DFT results

crystal, symmetry, functional, me* [m0]
RbAcS₂, P6₃/mmc, GGA-PBEsol, 0.63